Computed values

* intermetallic LaMnGa6 (P4/mmm): r²SCAN incompressibility 75 GPa
* intermetallic Sr2Ni5Cu5 (Pmmm): r²SCAN incompressibility 113 GPa